When AlF adsorbed on Ru(0001) is calculated with RPBE//rev-vdW-DF2 (remark: the same calculation in rev-vdW-DF2 missed its lab check on binding energies), the ΔG of adsorption at 200 °C and a pressure of 10 Pa, harmonic adsorbate model is -1.39 eV, the ΔG of adsorption at 300 °C and a pressure of 10 Pa, harmonic adsorbate model is -1.17 eV and the ΔG of adsorption at 400 °C and a pressure of 10 Pa, harmonic adsorbate model is -0.94 eV.
We ran rev-vdW-DF2 on SiCl3OH adsorbed on Ru/Si-terminated CsCl-type RuSi(110) (remark: this method missed its lab check on binding energies) and found that its ΔG of adsorption at 200 °C and a pressure of 10 Pa, harmonic adsorbate model is 0.73 eV, its ΔG of adsorption at 300 °C and a pressure of 10 Pa, harmonic adsorbate model is 1.00 eV and its ΔG of adsorption at 400 °C and a pressure of 10 Pa, harmonic adsorbate model is 1.25 eV.
When SiH3OCH3 adsorbed on the Si-terminated NbSi2(10-12) surface is calculated with optB88-vdW//rev-vdW-DF2 (remark: the same calculation in rev-vdW-DF2 missed its lab check on binding energies; some starts fell apart, so it may be short-lived), the ΔG of adsorption at 200 °C and a pressure of 10 Pa, harmonic adsorbate model is 0.36 eV, the ΔG of adsorption at 300 °C and a pressure of 10 Pa, harmonic adsorbate model is 0.65 eV and the ΔG of adsorption at 400 °C and a pressure of 10 Pa, harmonic adsorbate model is 0.93 eV.
When cyclo[CH2CH2CH2CH2CH2] adsorbed on Si-terminated C54-TiSi2(111) is calculated with rev-vdW-DF2 (remark: this method missed its lab check on binding energies), the ΔG of adsorption at 200 °C and a pressure of 10 Pa, harmonic adsorbate model is 0.74 eV, the ΔG of adsorption at 300 °C and a pressure of 10 Pa, harmonic adsorbate model is 0.97 eV and the ΔG of adsorption at 400 °C and a pressure of 10 Pa, harmonic adsorbate model is 1.19 eV.
We ran rev-vdW-DF2 on Al(C2H5)F2 adsorbed on an aluminum-terminated γ-TiAl(110) slab (remark: this method missed its lab check on binding energies) and found that its ΔG of adsorption at 200 °C and a pressure of 10 Pa, harmonic adsorbate model is -0.59 eV, its ΔG of adsorption at 300 °C and a pressure of 10 Pa, harmonic adsorbate model is -0.31 eV and its ΔG of adsorption at 400 °C and a pressure of 10 Pa, harmonic adsorbate model is -0.04 eV.
When SiH3F adsorbed on Mo(111) is calculated with r²SCAN+rVV10//rev-vdW-DF2 (remark: the same calculation in rev-vdW-DF2 missed its lab check on binding energies; some starts fell apart, so it may be short-lived), the ΔG of adsorption at 200 °C and a pressure of 10 Pa, harmonic adsorbate model is -0.61 eV, the ΔG of adsorption at 300 °C and a pressure of 10 Pa, harmonic adsorbate model is -0.37 eV and the ΔG of adsorption at 400 °C and a pressure of 10 Pa, harmonic adsorbate model is -0.13 eV.
We ran rev-vdW-DF2 on AlHBr2 on Al/Sc-terminated Al3Sc(111) (remark: this method missed its lab check on binding energies; some starts fell apart, so it may be short-lived) and found that its ΔG of adsorption at 200 °C and a pressure of 10 Pa, harmonic adsorbate model is -0.66 eV, its ΔG of adsorption at 300 °C and a pressure of 10 Pa, harmonic adsorbate model is -0.41 eV and its ΔG of adsorption at 400 °C and a pressure of 10 Pa, harmonic adsorbate model is -0.17 eV.
When HCN adsorbed on Co(0001) is calculated with optB88-vdW//rev-vdW-DF2 (remark: the same calculation in rev-vdW-DF2 missed its lab check on binding energies), the ΔG of adsorption at 200 °C and a pressure of 10 Pa, harmonic adsorbate model is -0.53 eV, the ΔG of adsorption at 300 °C and a pressure of 10 Pa, harmonic adsorbate model is -0.28 eV and the ΔG of adsorption at 400 °C and a pressure of 10 Pa, harmonic adsorbate model is -0.02 eV.
When AlF adsorbed on Rh(111) is calculated with rev-vdW-DF2 (remark: this method missed its lab check on binding energies), the ΔG of adsorption at 200 °C and a pressure of 10 Pa, harmonic adsorbate model is -2.00 eV, the ΔG of adsorption at 300 °C and a pressure of 10 Pa, harmonic adsorbate model is -1.77 eV and the ΔG of adsorption at 400 °C and a pressure of 10 Pa, harmonic adsorbate model is -1.54 eV.
When Al(CH3)2Cl adsorbed on the Al-terminated RuAl(100) surface is calculated with RPBE//rev-vdW-DF2 (remark: the same calculation in rev-vdW-DF2 missed its lab check on binding energies), the ΔG of adsorption at 200 °C and a pressure of 10 Pa, harmonic adsorbate model is 0.56 eV, the ΔG of adsorption at 300 °C and a pressure of 10 Pa, harmonic adsorbate model is 0.86 eV and the ΔG of adsorption at 400 °C and a pressure of 10 Pa, harmonic adsorbate model is 1.14 eV.
We ran rev-vdW-DF2 on MoF4 adsorbed on Si-terminated t-MoSi2(112) (remark: this method missed its lab check on binding energies; some starts fell apart, so it may be short-lived) and found that its ΔG of adsorption at 200 °C and a pressure of 10 Pa, harmonic adsorbate model is -1.51 eV, its ΔG of adsorption at 300 °C and a pressure of 10 Pa, harmonic adsorbate model is -1.22 eV and its ΔG of adsorption at 400 °C and a pressure of 10 Pa, harmonic adsorbate model is -0.93 eV.
We ran r²SCAN+rVV10//rev-vdW-DF2 on NO adsorbed on the Ir(111) surface (remark: the same calculation in rev-vdW-DF2 missed its lab check on binding energies) and found that its ΔG of adsorption at 200 °C and a pressure of 10 Pa, harmonic adsorbate model is -1.01 eV, its ΔG of adsorption at 300 °C and a pressure of 10 Pa, harmonic adsorbate model is -0.76 eV and its ΔG of adsorption at 400 °C and a pressure of 10 Pa, harmonic adsorbate model is -0.51 eV.
When SiH3CH3 adsorbed on Si-terminated t-WSi2(112) is calculated with optB88-vdW//rev-vdW-DF2 (remark: the same calculation in rev-vdW-DF2 missed its lab check on binding energies), the ΔG of adsorption at 200 °C and a pressure of 10 Pa, harmonic adsorbate model is 0.66 eV, the ΔG of adsorption at 300 °C and a pressure of 10 Pa, harmonic adsorbate model is 0.86 eV and the ΔG of adsorption at 400 °C and a pressure of 10 Pa, harmonic adsorbate model is 1.06 eV.
When surface-bound CH3CCH on aluminum-terminated θ-CuAl2(001) is calculated with optB88-vdW//rev-vdW-DF2 (remark: the same calculation in rev-vdW-DF2 missed its lab check on binding energies), the ΔG of adsorption at 200 °C and a pressure of 10 Pa, harmonic adsorbate model is -0.98 eV, the ΔG of adsorption at 300 °C and a pressure of 10 Pa, harmonic adsorbate model is -0.72 eV and the ΔG of adsorption at 400 °C and a pressure of 10 Pa, harmonic adsorbate model is -0.46 eV.
When atomic Cl adsorbate on the TaSi2(10-12) surface with Si termination is calculated with RPBE//rev-vdW-DF2 (remark: the same calculation in rev-vdW-DF2 missed its lab check on binding energies), the ΔG of adsorption at 200 °C and a pressure of 10 Pa, harmonic adsorbate model is -2.09 eV, the ΔG of adsorption at 300 °C and a pressure of 10 Pa, harmonic adsorbate model is -1.88 eV and the ΔG of adsorption at 400 °C and a pressure of 10 Pa, harmonic adsorbate model is -1.68 eV.
When AlCl2F on Al/Ni-terminated NiAl(110) is calculated with RPBE//rev-vdW-DF2 (remark: the same calculation in rev-vdW-DF2 missed its lab check on binding energies), the ΔG of adsorption at 200 °C and a pressure of 10 Pa, harmonic adsorbate model is 0.36 eV, the ΔG of adsorption at 300 °C and a pressure of 10 Pa, harmonic adsorbate model is 0.62 eV and the ΔG of adsorption at 400 °C and a pressure of 10 Pa, harmonic adsorbate model is 0.87 eV.
When Al(Me-AMD)I2 adsorbed on Al/Ir-terminated IrAl(110) (Me-amd: N,N'-dimethylacetamidinate) is calculated with rev-vdW-DF2 (remark: this method missed its lab check on binding energies; an adsorbate has partly split; some starts fell apart, so it may be short-lived), the ΔG of adsorption at 200 °C and a pressure of 10 Pa, harmonic adsorbate model is -0.86 eV, the ΔG of adsorption at 300 °C and a pressure of 10 Pa, harmonic adsorbate model is -0.51 eV and the ΔG of adsorption at 400 °C and a pressure of 10 Pa, harmonic adsorbate model is -0.16 eV.
We ran r²SCAN+rVV10//rev-vdW-DF2 on vtms adsorbed on Cu(111) (vtms: vinyltrimethylsilane, SiC5H12) (remark: the same calculation in rev-vdW-DF2 missed its lab check on binding energies) and found that its ΔG of adsorption at 200 °C and a pressure of 10 Pa, harmonic adsorbate model is 0.40 eV, its ΔG of adsorption at 300 °C and a pressure of 10 Pa, harmonic adsorbate model is 0.67 eV and its ΔG of adsorption at 400 °C and a pressure of 10 Pa, harmonic adsorbate model is 0.93 eV.
We ran r²SCAN+rVV10//rev-vdW-DF2 on CH3Cl* on Si-terminated PtSi(011) (setting with b < a < c) (remark: the same calculation in rev-vdW-DF2 missed its lab check on binding energies) and found that its ΔG of adsorption at 200 °C and a pressure of 10 Pa, harmonic adsorbate model is 0.62 eV, its ΔG of adsorption at 300 °C and a pressure of 10 Pa, harmonic adsorbate model is 0.82 eV and its ΔG of adsorption at 400 °C and a pressure of 10 Pa, harmonic adsorbate model is 1.02 eV.
When (CH3)2NNH2 on β-Mo2N(001) with both Mo and N atoms in the terminating layer is calculated with r²SCAN+rVV10//rev-vdW-DF2 (remark: the same calculation in rev-vdW-DF2 missed its lab check on binding energies), the ΔG of adsorption at 200 °C and a pressure of 10 Pa, harmonic adsorbate model is -0.62 eV, the ΔG of adsorption at 300 °C and a pressure of 10 Pa, harmonic adsorbate model is -0.35 eV and the ΔG of adsorption at 400 °C and a pressure of 10 Pa, harmonic adsorbate model is -0.07 eV.
We ran rev-vdW-DF2 on atomic Zn adsorbed on Ni(111) (remark: this method missed its lab check on binding energies) and found that its ΔG of adsorption at 200 °C and a pressure of 10 Pa, harmonic adsorbate model is -0.56 eV, its ΔG of adsorption at 300 °C and a pressure of 10 Pa, harmonic adsorbate model is -0.36 eV and its ΔG of adsorption at 400 °C and a pressure of 10 Pa, harmonic adsorbate model is -0.16 eV.
When AlBr3 adsorbed on the W(110) surface is calculated with r²SCAN+rVV10//rev-vdW-DF2 (remark: the same calculation in rev-vdW-DF2 missed its lab check on binding energies; a pose with a barely broken bond is lower; some starts fell apart, so it may be short-lived), the ΔG of adsorption at 200 °C and a pressure of 10 Pa, harmonic adsorbate model is -1.85 eV, the ΔG of adsorption at 300 °C and a pressure of 10 Pa, harmonic adsorbate model is -1.60 eV and the ΔG of adsorption at 400 °C and a pressure of 10 Pa, harmonic adsorbate model is -1.35 eV.
When CH3 adsorbed on the nitrogen-terminated (10-11) face of epsilon-phase TaN is calculated with rev-vdW-DF2 (remark: this method missed its lab check on binding energies), the ΔG of adsorption at 200 °C and a pressure of 10 Pa, harmonic adsorbate model is -1.57 eV, the ΔG of adsorption at 300 °C and a pressure of 10 Pa, harmonic adsorbate model is -1.34 eV and the ΔG of adsorption at 400 °C and a pressure of 10 Pa, harmonic adsorbate model is -1.11 eV.
We ran r²SCAN+rVV10//rev-vdW-DF2 on cyclo[CH(SiCl3)CHCHCHCH] adsorbed on Ni/Si-terminated NiSi(010) (axes b < a < c) (remark: the same calculation in rev-vdW-DF2 missed its lab check on binding energies) and found that its ΔG of adsorption at 200 °C and a pressure of 10 Pa, harmonic adsorbate model is -1.16 eV, its ΔG of adsorption at 300 °C and a pressure of 10 Pa, harmonic adsorbate model is -0.85 eV and its ΔG of adsorption at 400 °C and a pressure of 10 Pa, harmonic adsorbate model is -0.53 eV.
When Al(C2H5)F2 adsorbed on Al/Rh-terminated RhAl(110) is calculated with r²SCAN+rVV10//rev-vdW-DF2 (remark: the same calculation in rev-vdW-DF2 missed its lab check on binding energies), the ΔG of adsorption at 200 °C and a pressure of 10 Pa, harmonic adsorbate model is -0.81 eV, the ΔG of adsorption at 300 °C and a pressure of 10 Pa, harmonic adsorbate model is -0.52 eV and the ΔG of adsorption at 400 °C and a pressure of 10 Pa, harmonic adsorbate model is -0.25 eV.
When Al(N(CH3)2)2Cp adsorbed on Al-terminated Al3Ta(110) is calculated with optB88-vdW//rev-vdW-DF2 (remark: the same calculation in rev-vdW-DF2 missed its lab check on binding energies), the ΔG of adsorption at 200 °C and a pressure of 10 Pa, harmonic adsorbate model is -1.36 eV, the ΔG of adsorption at 300 °C and a pressure of 10 Pa, harmonic adsorbate model is -1.01 eV and the ΔG of adsorption at 400 °C and a pressure of 10 Pa, harmonic adsorbate model is -0.67 eV.
We ran RPBE//rev-vdW-DF2 on Co(Me-amd)2 adsorbed on Co/Si-terminated CoSi(100) (Me-amd: N,N'-dimethylacetamidinate) (remark: the same calculation in rev-vdW-DF2 missed its lab check on binding energies) and found that its ΔG of adsorption at 200 °C and a pressure of 10 Pa, harmonic adsorbate model is -0.45 eV, its ΔG of adsorption at 300 °C and a pressure of 10 Pa, harmonic adsorbate model is -0.06 eV and its ΔG of adsorption at 400 °C and a pressure of 10 Pa, harmonic adsorbate model is 0.33 eV.
When cyclo[CH2CH2CH2CHCH] adsorbed on Ni-terminated δ-Ni2Si(100) (axes b < a < c) is calculated with r²SCAN+rVV10//rev-vdW-DF2 (remark: the same calculation in rev-vdW-DF2 missed its lab check on binding energies), the ΔG of adsorption at 200 °C and a pressure of 10 Pa, harmonic adsorbate model is -0.46 eV, the ΔG of adsorption at 300 °C and a pressure of 10 Pa, harmonic adsorbate model is -0.19 eV and the ΔG of adsorption at 400 °C and a pressure of 10 Pa, harmonic adsorbate model is 0.08 eV.
When SiBr2 adsorbed on the Si-terminated Mo3Si(110) surface is calculated with RPBE//rev-vdW-DF2 (remark: the same calculation in rev-vdW-DF2 missed its lab check on binding energies; some starts fell apart, so it may be short-lived), the ΔG of adsorption at 200 °C and a pressure of 10 Pa, harmonic adsorbate model is -0.38 eV, the ΔG of adsorption at 300 °C and a pressure of 10 Pa, harmonic adsorbate model is -0.11 eV and the ΔG of adsorption at 400 °C and a pressure of 10 Pa, harmonic adsorbate model is 0.15 eV.
We ran optB88-vdW//rev-vdW-DF2 on CH3CHCH2 on Co/Si-terminated CoSi2(110) (remark: the same calculation in rev-vdW-DF2 missed its lab check on binding energies) and found that its ΔG of adsorption at 200 °C and a pressure of 10 Pa, harmonic adsorbate model is -0.09 eV, its ΔG of adsorption at 300 °C and a pressure of 10 Pa, harmonic adsorbate model is 0.19 eV and its ΔG of adsorption at 400 °C and a pressure of 10 Pa, harmonic adsorbate model is 0.46 eV.
When AlCp adsorbed on Al-terminated Al3Ti(110) is calculated with optB88-vdW//rev-vdW-DF2 (remark: the same calculation in rev-vdW-DF2 missed its lab check on binding energies), the ΔG of adsorption at 200 °C and a pressure of 10 Pa, harmonic adsorbate model is -0.63 eV, the ΔG of adsorption at 300 °C and a pressure of 10 Pa, harmonic adsorbate model is -0.39 eV and the ΔG of adsorption at 400 °C and a pressure of 10 Pa, harmonic adsorbate model is -0.16 eV.
We ran r²SCAN+rVV10//rev-vdW-DF2 on CH3I* on Si-terminated IrSi(011) (setting with b < a < c) (remark: the same calculation in rev-vdW-DF2 missed its lab check on binding energies) and found that its ΔG of adsorption at 200 °C and a pressure of 10 Pa, harmonic adsorbate model is 0.40 eV, its ΔG of adsorption at 300 °C and a pressure of 10 Pa, harmonic adsorbate model is 0.62 eV and its ΔG of adsorption at 400 °C and a pressure of 10 Pa, harmonic adsorbate model is 0.84 eV.